Simulation summary

Task: estimate the PET-OMAD-S (machine-learned potential) result for ZrHfCN [I-4m2].
Answer: E_f -1.54 eV atom⁻¹

Q: What does GGA-PBEsol give for the point defect Ta_Nb (next to 4 C and 1 N) in tetragonal Nb₂Cr₂CN [P4mm] (sublattice concentration 1/8)?
A: The substitutional energy is -0.13 eV.

In experiments on AlN (wurtzite, P63mc), the band gap is 6.23 eV (direct).
Task: estimate the PBE0@PBE result for rock-salt AlN.
Answer: calculated widest DOS gap near the Fermi level E_F 6.692 eV and calculated HOMO-LUMO gap 6.692 eV

Task: estimate the r2SCAN+D3(BJ) result for hexagonal NbMoSe₄ [P6̄m2] (remark: doubtful).
Answer: electronic DOS in a window of about ±0.4 eV centered on the Fermi energy 0.371 states/eV per atom

Task: estimate the GGA-PBE result for a two-dimensional structure of orthorhombic Ge₂PBr [Pmn2₁] (layer count 1).
Answer: ionisation energy 5.37 eV

Q: What does PBE+D3(BJ) give for Mg3PAs [Cmme]?
A: The E_f is -0.46 eV atom⁻¹.

Q: What does GGA-PBE give for Br substituting for S (site 1 of 4) in Nb2WMoS8 [P-6m2] (1 in 24) (remark: doubtful: it includes the strain energy of another functional's geometry)?
A: The substitutional energy is -0.23 eV.

Q: What does GGA-PBEsol give for LiTi₂O₄ spinel?
A: The E_f is -2.97 eV atom⁻¹.

Task: estimate the PET-MAD-S 1.6 (machine-learned potential) result for a (110) slab of β-SiC (7.7 Å thick hydrogen-passivated film).
Answer: surface formation energy with respect to the bulk and H₂ molecules 0.073 J/m2

Measurements on TiC (Fm-3m) find a mean surface energy of 1.19 J/m² (face).
Task: estimate the DFT-LDA result for a (001) slab of rock-salt TiC (4.3 Å thick film) (remark: doubtful: it includes the strain energy of another functional's geometry).
Answer: surface energy per unit area 2.24 J/m2

Task: estimate the GGA-PBE result for zinc-blende AlP [F4̄3m].
Answer: volume 20.9 A^3/atom

Task: estimate the GGA-PBE result for monoclinic PdAg₂ [C2/m] (remark: doubtful: it includes the strain energy of another functional's geometry).
Answer: E_f -0.02 eV atom⁻¹